DFT results

Crystal; Symmetry; Method; Remark; Result
GeV2S7; P-1; r2SCAN+rVV10; the magnetic order is undecided; "largest atomic moment 1.25 μB; magnetisation 0.13 T; size of the spin polarisation at Fermi level 100 %; lead of parallel spins over the best other order 0.0 meV per magnetic atom"
AuSbS3; P-1; r2SCAN+rVV10; -; volume 23.0 Å³ per atom